First-principles data

Nb2SeO6 (P2, no. 3) / r2SCAN+rVV10 / density: 4.83 g/cm³ / energy above competing phases: 33 meV/atom / cohesive energy: 6.08 eV/atom / states at Fermi level: 0.02 per eV per atom
manganese ditelluride(210) slab (Pnnm, no. 58) / DFT-r2SCAN (remark: perhaps lowered by a distortion) / surface energy: 0.4 J/m²
Ti4Fe3RuRh3Sn4 (P-43m, no. 215), double counting: fixed, bands: r2scan, kelvin: 600 / r2SCAN+DMFT at 600 K with a fixed double counting / magnetic ions' share of the states at the poorer edge of the gap by DMFT, taken as 0 if there is no gap or a wide band sets it: 0.00 %
Mg4SnB2 (C2/m) / DFT-r2SCAN / volume: 17 Å³ per atom
Fe2WO6 (P-31m, no. 162) / DFT-r2SCAN / bulk modulus: 236 GPa
Al3Sn2F17 (C2/m, no. 12) / DFT-r2SCAN / volume: 12 Å³ per atom
CuHgO2 (P21/c, no. 14) / r2SCAN+rVV10 / energy of formation: -0.6 eV per atom
Zr3O7 (P21/c, no. 14) / r2SCAN+rVV10 / net moment: 0.0 μB per atom
Hf2GeO6 (P21/c, no. 14), no spin / DFT-r2SCAN / density: 9.00 g/cm³ / cohesive energy: 6.85 eV/atom
OsReCN3 (P21, no. 4) / DFT-HSE06 / theoretical band gap: 0.0 eV
RbNiO2 (I-42d, no. 122) / DFT-r2SCAN / density: 4.59 g/cm³ / energy above competing phases: 80 meV/atom / cohesive energy: 4.02 eV/atom
FeTiSnO6 (P-31c, no. 163) / r2SCAN+U+rVV10 / density: 5.38 g/cm³ / energy above competing phases: 247 meV/atom / states at Fermi level: 0.38 per eV per atom
Ti2GeO2 (C2/m) / DFT-PBEsol / volume: 12 Å³ per atom
NiCrO2 (P21/m, no. 11) / r2SCAN+U / largest atomic moment: 2.47 μB / magnetisation: 0.53 T / lead of parallel spins over the best other order: -15 meV per magnetic atom
Sc2ZrSnO6 (P-1, no. 2) / the learned potential PET-MAD, at its own relaxed structure and not DFT's / volume in a learned potential, at its own relaxed structure: 13.41 Å³ per atom / formation energy in a learned potential, at its own relaxed structures: -3.209 eV per atom / energy above rivals in a learned potential, at its own relaxed structures: 136 meV per atom
Ti2MoCo4Al (P4/mmm), (001) surface / DFT-r2SCAN / surface energy: 2.5 J/m²
DyZr3N2 (R-3m, no. 166) / DFT-r2SCAN / density: 7.36 g/cm³ / energy above competing phases: 102 meV/atom / states at Fermi level: 0.51 per eV per atom
BiHg3Se4Br (P63mc, no. 186) / r2SCAN+rVV10 / bulk modulus: 31 GPa
B5C2N5 (P3m1, no. 156), compare: mixture / DFT-PBEsol / volume in PBEsol: 5.84 Å³ per atom / formation energy in PBEsol: -1.050 eV per atom
Hf3ZnC2 (P63/mmc, no. 194) / DFT-r2SCAN / volume: 15 Å³ per atom
LaMg3N3 (P-6m2) / DFT-r2SCAN / energy of formation: -0.8 eV per atom
half-Heusler LiMnAs / DFT-r2SCAN / energy of formation: -0.7 eV per atom
bismuth nickel manganese oxide (R3, no. 146) / r2SCAN+U / bulk modulus: 128 GPa
Cs2InGaO4 (I-4, no. 82) / DFT-r2SCAN / energy of formation: -1.8 eV per atom
BaNi2TiO6 (Cm, no. 8) / r2SCAN+U / largest atomic moment: 1.68 μB / magnetisation: 0.03 T / lead of parallel spins over the best other order: -57 meV per magnetic atom
HgZn4Se5 (C2) / AMSET (on r2SCAN's bands) / mobility of electrons in the cell: 370.3 cm²/(V s) / mobility of holes in the cell: 22.4 cm²/(V s)
Cu2Ni2O5 (Pnnm, no. 58) / r2SCAN+U / largest atomic moment: 1.80 μB / magnetisation: 1.03 T
Fe2AlB2(110) slab (Pbam, no. 55) / DFT-r2SCAN / work function: 4.5 eV
Sr2MoO5 (P21/c) / DFT-r2SCAN / theoretical least direct gap: 2.27 eV
FePtSi2 (Pmn21, no. 31) / DFT-r2SCAN / shear modulus: 94 GPa / Young's modulus: 238 GPa
beryllium phosphorus nitride (Fd-3m, no. 227) / HSEsol / energy of formation: -0.7 eV per atom
NiCr2S4 (C2/m) / DFT-r2SCAN / density: 4.28 g/cm³ / cohesive energy: 4.24 eV/atom